Computed values

| Formula | Space group | Case | Theory | Remark | Result |
|---|---|---|---|---|---|
| rhombohedral PbCu5 | #155 | - | HSE06 | - | average volume per atom 14 Å³ per atom |
| trigonal Ni2Pt7 | #162 | - | HSE06 | - | calculated band gap 0.0 eV |
| YZrCu | P4/nmm | - | MACE-MPA-0 (machine-learned potential) | - | E_form -0.1 eV atom⁻¹ |
| tetragonal AlNaSiSe4 | #82 | - | r2SCAN | - | E_form -0.9 eV atom⁻¹ |
| tetragonal Cu3Ag2Ta | #99 | under 4 GPa | EAM (force field) | doubtful: it relaxed to a cell whose proportions differ from the given one's by over 8%; without LO-TO splitting | highest-frequency Γ mode without LO–TO splitting 235 cm^-1 |
| monoclinic LiSeS7 | #8 | - | r²SCAN+D3(BJ) | - | E_form -0.2 eV atom⁻¹ |
| rhombohedral Au3LiNa2C6 | #155 | - | PBEsol | - | elastic constant C33 480.6 GPa; elastic constant C44 2.27 GPa; largest normal-mode wavenumber at the simulation cell's Brillouin-zone center 1989 cm^-1; Poisson's ratio (Voigt–Reuss–Hill average) 0.289 |
| trigonal Sr3Se2Te | #164 | - | PET-OMAD-S (machine-learned potential) | - | average volume per atom 32 Å³ per atom |
| tetragonal WCrV | #107 | - | r2SCAN | - | average volume per atom 13 Å³ per atom |
| orthorhombic Au2Cs3I | #71 | uniaxial [001] strain of -3% | PBEsol | - | average volume per atom 48 Å³ per atom |
| rhombohedral ordered GaP0.5Sb0.5 | #160 | uniaxial [0001] strain of -1.2% | r2SCAN | - | length of lattice vector a 4.107 angstrom; unit-cell edge length c 19.91 angstrom; volumetric mass density 5.004 g cm⁻³; mean nearest-neighbour distance 2.430 angstrom; minimum first-shell distance around Sb 2.565 angstrom; first-shell Sb bond distance (max.) 2.629 angstrom |
| hexagonal Ta3N2S | #194 | - | PBEsol | - | average volume per atom 12 Å³ per atom |